Simulation summary

## surface reaction CH$_3$C(O)NCH_ads → CH$_3$C(O)NC_ads + H_ads on single-crystal Ru(0001)
harmonic transition-state theory on r2SCAN+rVV10//rev-vdW-DF2 results
remark: the same calculation in rev-vdW-DF2 missed its lab check on barriers
log10 k$_{fwd}$ (s⁻¹) at 200 °C: 9.0
log10 k$_{fwd}$ (s⁻¹) at 300 °C: 9.8
log10 k$_{fwd}$ (s⁻¹) at 400 °C: 10.4
lg(k$_{rev}$/s⁻¹) at 300 °C, site-normalised, unit coverages: 5.3

## SiH$_3$SiH$_2$SiH$_2$* → SiH$_3$SiH$_2$* + SiH$_2$* on Co/Si-terminated CoSi(100)
harmonic transition-state theory on r2SCAN+rVV10//rev-vdW-DF2 results
remark: the same calculation in rev-vdW-DF2 missed its lab check on barriers; an adsorbate has partly split; only an estimate, as no saddle converged; the slab's lower magnetic state isn't used
log10 k$_{fwd}$ (s⁻¹) at 200 °C: 6.3
log10 k$_{fwd}$ (s⁻¹) at 300 °C: 7.5
log10 k$_{fwd}$ (s⁻¹) at 400 °C: 8.4

## reaction Ir(CH$_2$CHCH$_2$)$_2$* + O* → Ir(CH$_2$CHCH$_2$)(CH$_2$CCH$_2$)* + OH* on the Ir(211) surface
harmonic transition-state theory on rev-vdW-DF2 results
remark: this method missed its lab check on barriers
log₁₀(k$_1$/s⁻¹), forward step, per site with θ = 1 for each adsorbed reactant, T = 200 °C: -4.2
log₁₀(k$_1$/s⁻¹), forward step, per site with θ = 1 for each adsorbed reactant, T = 300 °C: -1.4
log₁₀(k$_1$/s⁻¹), forward step, per site with θ = 1 for each adsorbed reactant, T = 400 °C: 0.6
lg(k$_{rev}$/s⁻¹) at 300 °C, site-normalised, unit coverages: -2.5

## CNCO* fragmentation step giving CN* + CO* on an Co(0001) slab
harmonic transition-state theory on r2SCAN+rVV10//rev-vdW-DF2 results
remark: the same calculation in rev-vdW-DF2 missed its lab check on barriers
log10 k$_{fwd}$ (s⁻¹) at 200 °C: 12.1
log10 k$_{fwd}$ (s⁻¹) at 300 °C: 12.1
log10 k$_{fwd}$ (s⁻¹) at 400 °C: 12.2
lg(k$_{rev}$/s⁻¹) at 300 °C, site-normalised, unit coverages: -0.5

## CCHCHCCHCHCHCO* fragmentation step giving CHCHCHCCHCHC* + CO* on an Rh(211) slab
harmonic transition-state theory on RPBE//rev-vdW-DF2 results
log10 k$_{fwd}$ (s⁻¹) at 200 °C: 11.1
log10 k$_{fwd}$ (s⁻¹) at 300 °C: 11.5
log10 k$_{fwd}$ (s⁻¹) at 400 °C: 11.9
lg(k$_{rev}$/s⁻¹) at 300 °C, site-normalised, unit coverages: -1.3

## elementary step cyclo[CCHCHCHCHCH]_ads → cyclo[CCCHCHCHCH]_ads + H_ads at the Si-terminated Mo$_3$Si(110) surface
harmonic transition-state theory on r2SCAN+rVV10//rev-vdW-DF2 results
remark: the same calculation in rev-vdW-DF2 missed its lab check on barriers
log10 k$_{fwd}$ (s⁻¹) at 200 °C: 5.7
log10 k$_{fwd}$ (s⁻¹) at 300 °C: 7.1
log10 k$_{fwd}$ (s⁻¹) at 400 °C: 8.0
lg(k$_{rev}$/s⁻¹) at 300 °C, site-normalised, unit coverages: 9.5

## surface reaction SiBr$_3$CH$_3$_ads → SiBr$_3$_ads + CH$_3$_ads on tetragonal WSi$_2$(112), Si termination
harmonic transition-state theory on RPBE//rev-vdW-DF2 results
remark: the reactant is unbound in this method, so this means little
log10 k$_{fwd}$ (s⁻¹) at 200 °C: -3.3
log10 k$_{fwd}$ (s⁻¹) at 300 °C: -0.4
log10 k$_{fwd}$ (s⁻¹) at 400 °C: 1.7

## MoH* + * → Mo* + H* on Mo(110), with * a surface site
harmonic transition-state theory on rev-vdW-DF2 results
remark: this method missed its lab check on barriers
log10 k$_{fwd}$ (s⁻¹) at 200 °C: 11.9
log10 k$_{fwd}$ (s⁻¹) at 300 °C: 12.1
log10 k$_{fwd}$ (s⁻¹) at 400 °C: 12.3
lg(k$_{rev}$/s⁻¹) at 300 °C, site-normalised, unit coverages: 10.6

## CH$_3$CHCH* dissociation into CH$_3$CCH* + H* on ScSi(010) (Sc/Si termination, c < a < b setting)
harmonic transition-state theory on optB88-vdW//rev-vdW-DF2 results
remark: the same calculation in rev-vdW-DF2 missed its lab check on barriers; the program warned about an electronic state
log10 k$_{fwd}$ (s⁻¹) at 200 °C: 2.4
log10 k$_{fwd}$ (s⁻¹) at 300 °C: 4.3
log10 k$_{fwd}$ (s⁻¹) at 400 °C: 5.7
lg(k$_{rev}$/s⁻¹) at 300 °C, site-normalised, unit coverages: 6.6

## HCl* + O* → OH* + Cl* on an Si-terminated NbSi$_2$(10-12) slab
harmonic transition-state theory on RPBE//rev-vdW-DF2 results
remark: the surface itself rearranges
log₁₀(k$_1$/s⁻¹), forward step, per site with θ = 1 for each adsorbed reactant, T = 200 °C: 9.3
log₁₀(k$_1$/s⁻¹), forward step, per site with θ = 1 for each adsorbed reactant, T = 300 °C: 9.7
log₁₀(k$_1$/s⁻¹), forward step, per site with θ = 1 for each adsorbed reactant, T = 400 °C: 10.0
lg(k$_{rev}$/s⁻¹) at 300 °C, site-normalised, unit coverages: 4.5

## surface reaction Al(N(CH3)2)2(ads) + TiI4(ads) → Al(N(CH3)2)2I(ads) + TiI3(ads) on Al-terminated Al3Ti(110)
harmonic transition-state theory on RPBE//rev-vdW-DF2 results
remark: the saddle is only one stage's, and another may be higher; DFT didn't follow the whole path
log₁₀(k$_1$/s⁻¹), forward step, per site with θ = 1 for each adsorbed reactant, T = 200 °C: 7.0
log₁₀(k$_1$/s⁻¹), forward step, per site with θ = 1 for each adsorbed reactant, T = 300 °C: 7.9
log₁₀(k$_1$/s⁻¹), forward step, per site with θ = 1 for each adsorbed reactant, T = 400 °C: 8.5
lg(k$_{rev}$/s⁻¹) at 300 °C, site-normalised, unit coverages: 7.0

## H atom transfer from adsorbed SiH$_4$ to the Si-terminated NiSi$_2$(111) surface, leaving SiH$_3$*
harmonic transition-state theory on RPBE//rev-vdW-DF2 results
log10 k$_{fwd}$ (s⁻¹) at 200 °C: 2.2
log10 k$_{fwd}$ (s⁻¹) at 300 °C: 3.8
log10 k$_{fwd}$ (s⁻¹) at 400 °C: 5.0
lg(k$_{rev}$/s⁻¹) at 300 °C, site-normalised, unit coverages: -0.3
log10 of the reaction probability per gas-surface collision at 300 °C: -11.0

## the reaction HCN* → CH* + N* on Hf/N-terminated HfN(100)
harmonic transition-state theory on r2SCAN+rVV10//rev-vdW-DF2 results
remark: the same calculation in rev-vdW-DF2 missed its lab check on barriers; the program warned about an electronic state; a much lower path may exist
log10 k$_{fwd}$ (s⁻¹) at 200 °C: -13.7
log10 k$_{fwd}$ (s⁻¹) at 300 °C: -9.1
log10 k$_{fwd}$ (s⁻¹) at 400 °C: -5.9
lg(k$_{rev}$/s⁻¹) at 300 °C, site-normalised, unit coverages: 6.0
log10 of the reaction probability per gas-surface collision at 300 °C: -6.7

## N atom transfer from adsorbed HCN to the Al-terminated Al$_3$Ta(110) surface, leaving CH*
harmonic transition-state theory on RPBE//rev-vdW-DF2 results
log10 k$_{fwd}$ (s⁻¹) at 200 °C: 6.7
log10 k$_{fwd}$ (s⁻¹) at 300 °C: 7.8
log10 k$_{fwd}$ (s⁻¹) at 400 °C: 8.7
lg(k$_{rev}$/s⁻¹) at 300 °C, site-normalised, unit coverages: 4.2
log10 of the reaction probability per gas-surface collision at 300 °C: -4.5

## dissociation of adsorbed cyclo[C(CH$_2$CH$_3$)(SiH$_2$)CHCHCHCH] into adsorbed EtCp and SiH$_2$ on the Ni/Si-terminated (111) surface of NiSi
harmonic transition-state theory on optB88-vdW//rev-vdW-DF2 results
remark: the same calculation in rev-vdW-DF2 missed its lab check on barriers; a lower path, on which other bonds change too, may exist
log10 k$_{fwd}$ (s⁻¹) at 200 °C: 5.3
log10 k$_{fwd}$ (s⁻¹) at 300 °C: 7.0
log10 k$_{fwd}$ (s⁻¹) at 400 °C: 8.1
lg(k$_{rev}$/s⁻¹) at 300 °C, site-normalised, unit coverages: -0.9

## the reaction AlH(N(CH3)2)2* → Al(N(CH3)2)2* + H* on Al-terminated RuAl(100)
harmonic transition-state theory on rev-vdW-DF2 results
remark: this method missed its lab check on barriers
log10 k$_{fwd}$ (s⁻¹) at 200 °C: 1.3
log10 k$_{fwd}$ (s⁻¹) at 300 °C: 3.5
log10 k$_{fwd}$ (s⁻¹) at 400 °C: 5.0
lg(k$_{rev}$/s⁻¹) at 300 °C, site-normalised, unit coverages: 11.1
log10 of the reaction probability per gas-surface collision at 300 °C: 0.0